Computed values

HSE06 ΔSCF on r2SCAN+rVV10 geometries gives a Sn atom (in C2H7OSn; bonded to O and 2 C, and to O of the surface) of the adsorbed product of the step O-SnMe3* + H2O → O-SnMe2(OH)* + CH4 (earlier: SnMe4 binds at O-H and loses Me as CH4) on (0001)-oriented wurtzite-phase ZnO, surface-hydroxylated to 5.6 bridging OH groups/nm² (coverage 0.92 per nm²) (remark: not checked against measurements; the slab has an unscreened polarization field; the product may have lower forms) a core-level Sn 3d5/2 binding-energy shift (relative to Sn bonded to 4 C in gaseous SnMe4) of -1.24 eV.
r2SCAN ΔSCF on r2SCAN+rVV10 geometries gives a surface Sn atom (bonded to 5 O, and to O of the adsorbate; 1.5 Å below the adsorbate-free surface's top heavy atom; one of 2 alike) beside reacted acetic acid (split into C2H3O2 (on Sn) and H (on O)) on bare (110) surface of rutile SnO2 (coverage 0.78 per nm²) (remark: its lab check passed, but had no case like this; other products may be lower) a ΔBE(Sn 3d5/2) vs. the substrate peak of 0.31 eV, a Sn 3d5/2 XPS shift due to initial-state effects, measured from the substrate's own peak of 0.16 eV and a core-hole screening contribution to the Sn 3d5/2 BE shift relative to the substrate signal of 0.15 eV.
r2SCAN ΔSCF on r2SCAN+rVV10 geometries gives a Sn atom (bonded to 4 N, and to 3 W of the surface) of intact adsorbed Sn(NMe2)4 on clean W(110) surface (coverage 0.88 per nm²) (remark: not checked against measurements; at best metastable, as a reacted form is lower) a core-level Sn 3d5/2 binding-energy shift (relative to Sn bonded to 4 N in gaseous Sn(NMe2)4, after adding the adsorbate-free surface's work function) of -1.07 eV, an initial-state part of the Sn 3d5/2 shift (relative to Sn bonded to 4 N in gaseous Sn(NMe2)4, after adding the adsorbate-free surface's work function) of 1.16 eV and a final-state (screening) part of the Sn 3d5/2 shift (relative to Sn bonded to 4 N in gaseous Sn(NMe2)4, after adding the adsorbate-free surface's work function) of -2.23 eV.
HSE06 ΔSCF on r2SCAN+rVV10 geometries predicts that a Sn atom (in C6H18N3Sn; bonded to 3 N, and to 2 N of the surface) of the adsorbed product of the step N-H* + Sn(NMe2)4 → N-Sn(NMe2)3* + HNMe2 on AlN(10-10) with one NH2 adsorbed at each top-layer Al site and one H at each top-layer N site (coverage 1.08 per nm²) (remark: not checked against measurements; the product may have lower forms) has a core-level Sn 3d5/2 binding-energy shift relative to Sn bonded to 4 N in gaseous Sn(NMe2)4 of -1.71 eV.